DFT results

Crystal	Space group	Theory	Result
Ba7Al4Bi9	Pmmn	r²SCAN+rVV10	DOS-weighted average of E − E_F over occupied Bi 6p states -2.06 eV
YAgAs2	I4/mmm	r2SCAN meta-GGA	DOS-weighted average of E − E_F over occupied As 4p states -2.72 eV
HoCuAs2	P4/nmm	r2SCAN meta-GGA	DOS-weighted average of E − E_F over occupied As 4p states -3.33 eV
Ag6BiCl12	R-3	r²SCAN+rVV10	DOS-weighted average of E − E_F over occupied Cl 3p states -2.70 eV
Y4Bi3As	Cmmm	r²SCAN+rVV10	DOS-weighted average of E − E_F over occupied As 4s states -10.66 eV; As 4p orbital occupancy per atom 4.0; DOS-weighted average of E − E_F over occupied As 4p states -2.66 eV
CuIn2AsSe2	I-4m2	r²SCAN+rVV10	DOS-weighted average of E − E_F over occupied As 4s states -11.21 eV; As 4p orbital occupancy per atom 3.8; DOS-weighted average of E − E_F over occupied As 4p states -3.23 eV; Se 4p orbital occupancy per atom 4.6; DOS-weighted average of E − E_F over occupied Se 4p states -3.64 eV
Sr3La3ScTe8	R-3m	r²SCAN+rVV10	DOS-weighted average of E − E_F over occupied Te 5s states -11.88 eV; Te 5p orbital occupancy per atom 4.8; DOS-weighted average of E − E_F over occupied Te 5p states -3.52 eV
SrLa5Te8	I-4	r²SCAN+rVV10	DOS-weighted average of E − E_F over occupied Te 5p states -3.78 eV
EuZn2Sb2	P-3m1	r²SCAN+rVV10	DOS-weighted average of E − E_F over occupied Sb 5s states -10.02 eV; Sb 5p orbital occupancy per atom 4.3; DOS-weighted average of E − E_F over occupied Sb 5p states -3.09 eV
Tl3AgMn2Cl9	P-3m1	r²SCAN+U+rVV10	DOS-weighted average of E − E_F over occupied Mn 3d states -3.76 eV; Cl 3p orbital occupancy per atom 5.5; DOS-weighted average of E − E_F over occupied Cl 3p states -2.86 eV
Ag2AlTe3	Cc	r²SCAN+rVV10	DOS-weighted average of E − E_F over occupied Te 5p states -2.52 eV
La10As3Se7	C2/m	r²SCAN+rVV10	DOS-weighted average of E − E_F over occupied As 4p states -2.74 eV; Se 4p orbital occupancy per atom 4.5; DOS-weighted average of E − E_F over occupied Se 4p states -4.37 eV
YbS2Cl2	P-1	r²SCAN+rVV10	DOS-weighted average of E − E_F over occupied Cl 3p states -4.65 eV
K3In2Bi2	Immm	r²SCAN+rVV10	DOS-weighted average of E − E_F over occupied Bi 6s states -10.84 eV; Bi 6p orbital occupancy per atom 3.9; DOS-weighted average of E − E_F over occupied Bi 6p states -1.98 eV
BaAg2SiTe4	I222	r²SCAN+rVV10	DOS-weighted average of E − E_F over occupied Te 5s states -11.84 eV; Te 5p orbital occupancy per atom 4.7; DOS-weighted average of E − E_F over occupied Te 5p states -3.31 eV